DFT results

| compound | symmetry | system | method | remark | result |
|---|---|---|---|---|---|
| the gas-phase protolysis WF6 + H2O2 → W(OOH)F5 + HF | - | - | PBE0-D3(BJ)//ωB97X-D3(BJ) | the same calculation in ωB97M-V missed its lab check on transition metals' reaction enthalpies | ΔH of reaction at 298 K 20.7 kJ mol⁻¹ |
| wurtzite AlN with substitutional Be on 12.5% of cations, charge-compensated by N vacancies on 4.17% of the N sublattice | - | zero pressure, one Al₄₂Be₆N₄₆ SQS | r2SCAN+rVV10 | this method missed its lab check | k_t² 6.8 % |
| 4H-silicon carbide | - | Ga incorporated on the C sublattice (Ga_C), 4H, C(h) site, charge state +2, 3 unpaired electrons, free-carrier scattering neglected, directionally averaged | PBEsol (partly with r2SCAN force constants) + T-matrix and Boltzmann transport | the same calculation in r2SCAN missed its lab check on dopants that give free carriers; the defect's scattering is probably a little low; leaves out scattering by the defect's spin or reorientation; from a small supercell, whose images affect the defect strongly | κ_ph (T = 300 K, n_def = 1 × 10¹⁷ cm⁻³) 420 W/m·K; lattice component of the thermal conductivity at 300 K with 1 × 10¹⁸ defects per cm³ 390 W/m·K; lattice thermal conductivity κ_l (300 K, 1e19 defects/cm³) 303 W/m·K; lattice thermal conductivity (LTC) with 1 × 10^20 defects/cm^3 at T = 300 K 155 W/m·K |
| silica (SiO₂) | P3₁21 | α-quartz structure, (011̄1)[1̄21̄3̄] shear, all other stress components relaxed | RPBE | the same calculation in r2SCAN missed its lab check; another distortion may set in much earlier; the indices depend on the axes' setting, which may be turned 180° about c from the usual one; the crystal gives way abruptly | ideal shear strength (first maximum of the true stress) 12.0 GPa |
| gaseous RhCl2(OH) | - | name: dichloro(hydroxo)rhodium | ωB97M-V//ωB97X-D3(BJ) | - | rhodium 4d content of the orbital containing the added electron in the relaxed negative ion 75 %; chlorine 3p content of the orbital containing the added electron in the relaxed negative ion 14 %; rhodium 5s content of the orbital containing the added electron in the relaxed negative ion 6 %; excess-electron orbital RMS radius (optimised anion) 1.4 Å |
| gaseous PtMe2(cod)⁻ | - | doublet, anion of: (1,5-cyclooctadiene)dimethylplatinum | ωB97X-D3(BJ) | more diffuse functions might bind the anion more; the ion is at best metastable | shortest central atom–ligand distance d(Pt–C) 2.100 Å; maximum centre-to-ligand Pt–C distance 2.186 Å; angle C-Pt-C 86 degrees; C-Pt-cod angle 137 degrees |
| rhodium (Rh) | Fm3̄m | exchange of a solute Ru atom with a neighboring Rh vacancy, jump vector (0, 0.5, 0.5) in fractional coordinates, jump length 2.69 Å | GGA-PBEsol | not checked against measurements; not relaxed in its magnetic state | migration energy E_m 2.38 eV |
| Bi-substituted SnO₂ (P42/mnm, Sn-site dopant fraction x = 6.25%, N_Bi = 1.7×10²¹ cm⁻³) | - | without spin-orbit coupling, periodic arrangement of neutral dopant atoms, undoped bulk r2SCAN cell dimensions | LAK on r2SCAN geometries | not checked against measurements; its carriers are neither clearly free nor bound | spin magnetic moment per dopant atom 0.98 μ_B; on-site magnetic moment of bismuth 0.29 μ_B; magnetic moment on the atoms neighboring Bi 0.61 μ_B |
| amorphous Ga-Zn mixed oxide with a molar Ga-to-Zn ratio of 1:2 | - | Ga atom (with a share of the trapped electrons; neighbours O at 1.89, 1.94 and 1.97 Å; nearest metal Zn at 2.36 Å; 2.51 Å from the defect) at interstitial H (charge -1; as a hydroxyl; nearest metals Ga at 2.3 Å, Ga at 2.5 Å, Ga at 2.6 Å, Zn at 3.1 Å and Zn at 3.1 Å) | HSE06 ΔSCF on r2SCAN geometries | not checked against measurements; a learned potential made the glass; metals trap two of the electrons, and in HSE06 such forms are almost never as stable as charge +1; without the cell's charged background, about 0.2 eV higher per unit of positive charge | Ga 2p binding energy relative to the average for gallium in the defect-free film -0.86 eV |
| amorphous mixed oxide of indium, gallium and zinc in the atomic proportions 2:1:1 | - | Ga atom (bonded to 4 O; 3.48 Å from the defect) (the higher in coupling of 2 such) at interstitial H (charge +1; as a hydroxyl; nearest metals Zn at 2.3 Å, Zn at 2.3 Å, In at 2.6 Å, Ga at 2.8 Å and In at 3.0 Å) | LAK on r2SCAN geometries | such values missed their lab check; a learned potential made the glass | ⁷¹Ga C_Q 7.2 MHz |
| a-InGaZnO₄ | - | O atom (bonded to 1 In, 1 Ga and 2 Zn; 2.34 Å from the defect) at an O vacancy (charge +2; the missing O was bonded to 3 In and 1 Ga; nearest metals Ga at 2.2 Å, In at 2.2 Å, In at 2.3 Å, In at 2.6 Å and Ga at 3.4 Å) | r²SCAN | not checked against measurements; a learned potential made the glass; without the cell's charged background, about 0.2 eV higher per unit of positive charge; with the core hole its sign may differ | O 1s binding energy shift in the initial-state approximation, relative to the O mean in the pristine film 0.88 eV; initial-state oxygen 1s core-electron binding energy minus that of the same atom without the defect 0.52 eV |
| amorphous mixed oxide of indium, gallium and zinc in the atomic proportions 1:4:1 | - | Ga atom (bonded to 4 O; 3.86 Å from the defect) at interstitial H (charge -1; as H on metal; nearest metals In at 1.9 Å, In at 2.0 Å, Zn at 2.8 Å, In at 2.9 Å and Ga at 3.2 Å) | HSE06 on r2SCAN geometries | such values missed their lab check; a learned potential made the glass; usually not the lowest form at this charge | ⁷¹Ga C_Q 16.3 MHz |
| gaseous HfCpMe | - | name: (cyclopentadienyl)(methyl)hafnium | r2SCAN-D4//ωB97X-D3(BJ) | not checked against measurements | VIE 6.49 eV; IP_ad 5.92 eV; EA_vert 0.44 eV; adiabatic electron affinity 0.46 eV; VDE (anion) 0.45 eV |
| Al(N(CH₃)₂)(C₂H₅)* → Al(C₂H₅)* + N(CH₃)₂* on the Al-terminated γ-TiAl(110) surface | - | - | r2SCAN+rVV10//rev-vdW-DF2 | this method puts whole depositions too far uphill; the slab's lower magnetic state isn't used | reaction energy with each species adsorbed separately 0.24 eV |
| ferroelectric o-phase (Pca21) Hf₀.₅Zr₀.₅O₂ (111) layer between two grounded Ru (0001) contacts | - | 6 cation planes thick, ordered alloy, hcp Ru strained to fit the film, abrupt single-domain model, polarization counted from cubic fluorite, with 1/4 O added for each outermost cation at its top interface, polarized away from the top interface, at the interface that the polarization points away from | r2SCAN+rVV10 | not checked against measurements | distance between the film's outermost cation plane and the first electrode plane 3.03 Å; buckling of the first electrode layer 0.20 Å; net charge of the nearer electrode half by Bader partitioning, normalised to interface area 3.20 e/nm²; ⟨q_Bader⟩ of the film's outermost O atoms -1.19 e; furthest extent of the film's oxygen beyond its last cation layer towards the electrode 1.96 Å |
| Al₂O₃ (amorphous) | - | one He atom, single-cell bottleneck in a ring containing 4 aluminum and 4 oxygen atoms, center-to-nearest-atom distance 1.91 Å in the pristine glass, closest approach 2.05 Å between He and O | r2SCAN on r2SCAN+rVV10 geometries | not checked against measurements; a learned potential made the glass | percolation barrier for permeation through the glass, measured from the free gas 1.60 eV; energy barrier for diffusion along the easiest path through the glass (highest point minus lowest-energy site) 1.39 eV |